| compound | symmetry | system | method | remark | result |
|---|---|---|---|---|---|
| ThIrBi | F-43m | (110) surface, 7.2 Å film | HISS | doubtful: the k-points may have missed a band edge, or a crossing of bands | VBM depth below vacuum 3.8 eV |
| GeSi$_4$O$_{10}$ | F222 | neutral V$_{O}$ center (site 1 of 3), 30-atom host supercell, chemical potentials taken from the elemental phases | DFT-r2SCAN | doubtful: two programs disagree under PBEsol | ΔE$_f$ 4.7 eV |
| Pt$_3$Pd$_4$Au | C2/m | neutral Au$_{Pt}$ center (next to 8 Pd and 4 Pt), 32-atom host supercell, chemical potentials taken from the elemental phases | OFR2 | doubtful: it includes the strain energy of another functional's geometry | ΔE$_f$ 0.0 eV |
| caesium tetrafluoroaluminate | P$\bar{6}$2m | Si$_{Al}$ center, 1-in-6 replacement | WC | doubtful | net spin magnetization integrated over the cell 0.332 Bohr magnetons; largest single-site spin moment (m$_{max}$) 0.019 Bohr magnetons |
| Co$_4$NiCu(11$\bar{2}$0) surface | P3m1 | slab thickness = 7.4 Å | vdW-DF | doubtful: it includes the strain energy of another functional's geometry | surface energy 2.4 J m⁻² |
| In$_2$Al$_2$AsSb$_3$(0 1 0) surface | P1 | slab thickness = 4.4 Å | HSE12s | - | VBM depth below vacuum 5.5 eV |
| Ag2In2Sn | P4/mbm | - | MVS | doubtful | density of states within about 0.2 eV of the Fermi energy 0.417 states/eV per atom |
| Sr$_5$AgO$_6$(0 1 0) surface | C2/m | slab thickness = 15.8 Å | DFT-r2SCAN | - | mean NN distance 2.362 Å; vertical distance between the film's topmost and bottommost nuclei 13.97 Å; shortest interatomic distance d$_{min}$ 2.163 Å |
| InAu$_2$Bi | Pmmn | - | DFT-HSE06 | - | density of states within about 0.4 eV of the Fermi energy 0.338 states/eV per atom |
| HgCrF$_6$ | R$\bar{3}$ | Zn$_{Hg}$ center, 1-in-4 replacement | DFT-HSE06 | doubtful | calculated maximum bandgap in the neighbourhood of the Fermi energy 2.797 eV |
| TiRuRhAl | F$\bar{4}$3m | - | DFT-r2SCAN | - | lattice constant a 6.048 Å |
| Sc3Ir2Ga4 | C2/m | - | DFT-HSE06 | doubtful: it includes the strain energy of another functional's geometry | E$_{form}$ -0.9 eV per atom |
| Mg3BN3 | P4/mmm | (110) surface, 8.7 Å film | HSE12s | doubtful: it includes the strain energy of another functional's geometry | surface energy 0.8 J m⁻² |
| MgGa | P$\bar{1}$ | - | DFT-PBEsol | - | lattice constant a 5.499 Å; lattice constant b 7.865 Å; lattice parameter c 7.954 Å; density ρ 4.123 g/cc; mean NN distance 2.708 Å; shortest interatomic distance d$_{min}$ 2.615 Å |
| Ba$_7$Al$_4$Ge$_9$ | Fmm2 | neutral V$_{Ge}$ center (site 3 of 5), simulation box of 40 atoms | DFT-HSE06 | - | density of states within about 0.4 eV of the Fermi energy 0.268 states/eV per atom |
| L21-TiNi$_2$Al(1 1 0) surface | - | slab thickness = 4.1 Å | WC | - | work function Φ 4.3 eV |
| GdAgSi | P-62m | - | DFT-HSE06 | - | density of states within about 0.4 eV of the Fermi energy 0.134 states/eV per atom; spin polarization around the Fermi energy 8.27 %; largest single-site spin moment (m$_{max}$) 7.090 Bohr magnetons |
| TiWO$_5$ | Pmm2 | Ga$_{Ti}$ center, 12.5% Ga-doped | DFT-PBEsol | - | density of states within about 0.4 eV of the Fermi energy 0.231 states/eV per atom |
| hexagonal Mn$_3$Ge | - | - | DFT-r2SCAN | - | V/N 14 Å3/atom |
| germanium ditelluride(0 0 1) surface | C2/c | slab thickness = 17.2 Å | DFT-r2SCAN | - | mean NN distance 2.605 Å; vertical distance between the film's topmost and bottommost nuclei 15.37 Å; shortest interatomic distance d$_{min}$ 2.576 Å |
| Cd$_4$ZnSTe$_4$ | Imm2 | - | PET-MAD-S 1.6 (machine-learned potential) | - | V/N 32 Å3/atom |
| CsRbNbVN4 | F-43m | - | HSEsol | - | V/N 19 Å3/atom |
| Hf$_2$NbVN$_4$(0 1 0) surface | Cm | slab thickness = 7.8 Å | DFT-PBEsol | - | surface energy 2.8 J m⁻² |
| LaMn$_2$BSi$_2$ | P4/mmm | Ga$_{B}$ center, 1-in-4 replacement | DFT-HSE06 | doubtful: it includes the strain energy of another functional's geometry | energy of substitution -3.5 eV |
| GeSiCSn | Pm | neutral V$_{C}$ center (next to 1 Si), simulation box of 32 atoms | r2SCAN+SOC | - | density of states within about 0.4 eV of the Fermi energy 0.164 states/eV per atom |
| CaZrO3 | I4/mcm | - | r2SCAN0 | - | calculated E$_g$ 6.6 eV |
| TaMo$_3$Se$_7$Te | P1 | P$_{Se}$ center (site 1 of 7), 1-in-14 replacement | r2SCAN+D3(BJ)-ATM+SOC | - | density of states within about 0.4 eV of the Fermi energy 0.370 states/eV per atom |
| ZrScCo$_4$Al$_2$ | P4/mmm | - | MACE-MPA-0 (machine-learned potential) | - | V/N 14 Å3/atom |
| PdAuBi$_6$ | R$\bar{3}$ | neutral Au$_{Pd}$ center, simulation box of 32 atoms | DFT-r2SCAN | - | density of states within about 0.4 eV of the Fermi energy 0.488 states/eV per atom |
| CoNi$_4$(10$\bar{1}$1) surface | R$\bar{3}$m | slab thickness = 8.5 Å | DFT-r2SCAN | - | work function Φ 4.6 eV |
| ScMn6GaGe5 | P-6m2 | neutral Ge vacancy (site 1 of 4), 39-atom cell, from the pure elements | DFT-r2SCAN | - | ΔE$_f$ 2.7 eV |
| Ba4Se3Te | Pmmm | - | MACE-MPA-0 (machine-learned potential) | - | G$_{VRH}$ 21.69 GPa; E$_{Hill}$ 54.19 GPa; Hill-averaged Poisson ratio 0.249; longitudinal wave velocity of the polycrystalline aggregate 3.649 km s⁻¹; transverse sound velocity v$_t$ of the polycrystalline aggregate 2.108 km s⁻¹; Θ$_D$ (elastic) 205.7 K |